First-principles data

According to harmonic transition-state theory on rev-vdW-DF2, the reaction CH2CH(CH)O* → CH2CH(C)O* + H* on Rh(211) (remark: this method missed its lab check on barriers) has a lg(k_fwd/s⁻¹) at 200 °C of 9.5, a lg(k_fwd/s⁻¹) at 300 °C of 10.2, a lg(k_fwd/s⁻¹) at 400 °C of 10.7 and a log10(k_rev/s⁻¹) at 300 °C, per site at unit coverages of 4.8. According to r2SCAN+rVV10, a Ti atom (bonded to 4 Br, and to 3 Cu of the surface) of intact adsorbed TiBr4 on adsorbate-free Cu (111) facet (adsorbed at a surface density of 1.14 × 10¹⁴ per cm²) has a shortest Ti-Br bond distance of 2.50 Å, a longest Ti–Br bond of 2.56 Å, a minimum Ti–Cu bond distance to the substrate of 2.32 Å, a length of the longest bond from titanium to surface copper of 3.19 Å and a Δz above the uppermost heavy atom of the adsorbate-free surface of 2.1 Å. According to optB88-vdW//r2SCAN+rVV10, the reaction [C6H4N3]* + MoO2Cl2 → Cl* + [C6H4N3]MoO2Cl at a full inhibitor layer of benzotriazole (bound by benzotriazole + OH* → C6H4N3* + H2O; 3.6 per nm²), less one molecule per cell, on amorphous Al2O3 surface bearing 7.2 OH groups per nm² (1.11 nm² supercell) (remark: not checked against measurements; from a constrained structure, not a true saddle; one patch of a glass that a learned potential made; the slab has a lower form) has a ΔE_TS (vs. separated reactants) of 0.40 eV and an E_TS − E_IS, with the adsorbed state as initial state (IS) of 1.77 eV. According to r2SCAN + one-dimensional multiphonon theory with HSE06 coupling, a N-on-Ga antisite defect in wurtzite gallium mononitride (P6_3mc) (total magnetic moment 1 μB for q = +1 and 0 μB for q = 0) (remark: from an extrapolated curve; other routes probably dominate; such values missed their lab check badly, and real capture can be far faster) has a direct multiphonon hole capture cross-section at 300 K, charge state 0 of 6.8e-20 cm². According to RPBE//rev-vdW-DF2, cyclo[C(CHCH)CHCHCHCH]_ad + O_ad → cyclo[C(CHC)CHCHCHCH]_ad + OH_ad on the (10-11) surface of Ru has an E_TS − E_IS, with the reactants adsorbed separately as the initial state of 1.46 eV. At the ωB97X-D3(BJ) level, the pre-reaction complex of the gas-phase protolysis HfF4 + N2H4 → Hf(NH2NH)F3 + HF (multiplicity: singlet) shows a hafnium–fluorine distance for the bond that the reaction cleaves of 1.94 Å, a Mayer bond order of the Hf–F bond broken in the reaction of 0.88, a hydrogen–nitrogen distance for the bond that the reaction cleaves of 1.01 Å, a Mayer bond order of the H–N bond broken in the reaction of 0.98, a Hf-N bond distance (bond that forms during the reaction) of 2.42 Å and a MBO(Hf–N) for the bond formed during the reaction of 0.34. According to transition-state theory with Eckart tunneling on ωB97M-V//ωB97X-D3(BJ), the vapor-phase conversion of TaF5 and CH3 into TaF4 and CH3F by an abstraction mechanism (remark: not checked against measurements; strong spin-orbit coupling is left out) has a log10 of the high-pressure-limit rate constant (cm³ molecule⁻¹ s⁻¹) at 100 °C of -33.0, a log10 of the high-pressure-limit rate constant (cm³ molecule⁻¹ s⁻¹) at 200 °C of -28.6, a log10 of the high-pressure-limit rate constant (cm³ molecule⁻¹ s⁻¹) at 300 °C of -25.7 and a log10 of the high-pressure-limit rate constant (cm³ molecule⁻¹ s⁻¹) at 400 °C of -23.6. At the HSE06 on r2SCAN geometries level, an O atom (bonded to 3 In and 1 Zn; 2.61 Å from the defect) at an O vacancy holding one H (charge +1; as H on metal; the missing O was bonded to 1 In, 2 Ga and 1 Zn; nearest metals Ga at 1.9 Å, Ga at 2.2 Å, In at 2.3 Å, Zn at 2.5 Å and Ga at 3.0 Å) in low-density a-InGaZnO4 (ρ = 4.75 g/cm³) (remark: such values missed their lab check; a learned potential made the glass; the sign means little, as η is near 1) shows a ¹⁷O quadrupolar coupling constant C_Q of -2.06 MHz. According to ωB97M-V/C-PCM//B3LYP-D4 with no outer waters and a literature proton hydration energy, the aqueous equilibrium [CoCl3(H2O)3]⁻ ⇌ [CoCl3(OH)]²⁻ + 2 H2O + H⁺ (remark: the same calculation in ωB97M-V/SMD missed its lab check) has a pK_a at 25 °C of 8.2. According to r2SCAN, a Sn atom occupying a Pb lattice site in lead zirconate titanate 50/50 (R3m) (Wyckoff 3a site, 9-fold coordinated by O, mean neighbour distance 2.77 Å) has a d_NN(Sn–O) at q = +2 of 2.04 Å, a tin displacement from the lattice site in the +2 charge state of 0.54 Å, a d_NN(Sn–O) at q = 0 of 2.22 Å and a tin displacement from the lattice site in the 0 charge state of 0.24 Å. According to rev-vdW-DF2, substitutional Ni at the Si site 3.0 Å below the Co/Si-terminated CoSi(100) surface (remark: this method missed its lab check on pure metals) has an energy change on moving the impurity to this site from an equivalent site 4.4 Å below the surface of 0.00 eV. At the harmonic transition-state theory on optB88-vdW//rev-vdW-DF2 level, the decomposition of surface-bound CH2C(C)CH to surface-bound CH2CC and CH on silicon-terminated tetragonal MoSi2(112) (remark: the same calculation in rev-vdW-DF2 missed its lab check on barriers; the surface itself rearranges) shows a lg(k_fwd/s⁻¹) at 200 °C of -7.6, a lg(k_fwd/s⁻¹) at 300 °C of -3.8, a lg(k_fwd/s⁻¹) at 400 °C of -1.2 and a log10(k_rev/s⁻¹) at 300 °C, per site at unit coverages of -0.5. At the HSE06 level, a Si atom (bonded to 1 N at 1.80 Å and 3 C at 1.91 to 1.95 Å; 1.3 Å into the 4H-SiC from the interface at the C face (000-1) of 4H-SiC) in a stack of 4H-SiC with a nitrided SiO2 dielectric on its polar faces (remark: one small model of the interface) shows a ground-state IAO charge of Si of 1.07 e. According to r2SCAN+rVV10, the reaction NH2* + aniline → NHPh* + NH3 (surface group's replacement) on amorphous Si3N4 with 4.3 NH2 and 4.3 NH per nm² (1.16 nm² supercell) (remark: not checked against measurements; a lower path may exist; its edge-sharing tetrahedra may be unusually reactive; one patch of a glass that a learned potential made) has an E(TS) − E(adsorbed reactants) of 1.88 eV, a transition state energy E_TS referenced to the non-interacting reactants of 0.97 eV, a reverse activation energy relative to the adsorbed products of 1.77 eV and an overall barrier E_b (biggest climb from any state to a downstream state, up to and including desorption) of 1.88 eV. At the PBEsol on r2SCAN geometries level, Cu hopping between interstitial positions in wolfram (Pm-3n) (remark: not checked against measurements; activation energies built on it missed their lab check) shows a 3D migration barrier of 0.55 eV. According to r2SCAN, a Zn atom (bonded to 4 O; 3.37 Å from the defect) at an O vacancy holding one H (charge +1; as H on metal; the missing O was bonded to 3 In and 1 Zn; nearest metals Zn at 1.9 Å, In at 2.2 Å, In at 2.6 Å, In at 2.7 Å and Zn at 2.7 Å) in amorphous oxide of In and Zn in the atomic ratio 1:1 (remark: such values missed their lab check; a learned potential made the glass) has an electric quadrupole interaction constant C_Q(⁶⁷Zn) of -28.1 MHz and a quadrupole asymmetry parameter η of 0.85.